Simulation summary

PET-OMat-S (machine-learned potential) predicts that a neutral titanium-on-chromium antisite (Ti_Cr) in Ti2CrRh [P4/mmm, no. 123] (32-atom supercell, referenced to the pure elements) has an energy of formation of 0.3 eV. HSE06 gives a neutral Sn-on-Y antisite in Mg2YSnN [P4/mmm] (30-atom cell, from the pure elements) (remark: doubtful: it includes the strain energy of another functional's geometry) an energy of formation of 4.6 eV. HSE06 gives a neutral vacancy on the oxygen sublattice (V_O) (4-fold site) in MgCoCuO4 [Imma, no. 74] (28-atom supercell, referenced to the pure elements) (remark: doubtful: it includes the strain energy of another functional's geometry) an energy of formation of 2.0 eV. BLYP+D3 predicts that a neutral magnesium-on-lead antisite (Mg_Pb) (next to 5 Se and 1 Te) in Mg2Pb2Se3Te [P1, no. 1] (32-atom supercell, referenced to the pure elements) (remark: doubtful: it includes the strain energy of another functional's geometry) has an energy of formation of -1.5 eV. r²SCAN+D3(BJ) predicts that a neutral vacancy on the copper sublattice (V_Cu) in CuInSn2 [P4/mmm, no. 123] (32-atom supercell, referenced to the pure elements) has an energy of formation of -0.4 eV. LDA predicts that a neutral sulfur interstitial (S_i) in MgScS2 [R-3m, no. 166] (28-atom supercell, referenced to the pure elements) (remark: doubtful: it includes the strain energy of another functional's geometry) has an energy of formation of 0.8 eV. r2SCAN gives a neutral La vacancy in La2Ni3AuAs4 [P-4m2] (30-atom cell, from the pure elements) an energy of formation of 4.4 eV. r2SCAN predicts that a neutral vacancy on the tin sublattice (V_Sn) (site 2 of 3) in Sn3Si7 [Imm2, no. 44] (30-atom supercell, Sn-rich conditions) has an energy of formation of 1.1 eV.